crystal & space group & system & functional & V/N [Å³/atom] \\
\hline
Nb5Ru & P4/mmm, No. 123 & (001) plane strained biaxially by -2% & r2SCAN & 16.8 \\